First-principles data

Co2Ni3 in C2/c, no. 15 / BEEF-vdW (remark: doubtful: it includes the strain energy of another functional's geometry) / formation energy per atom: 0.02 eV/atom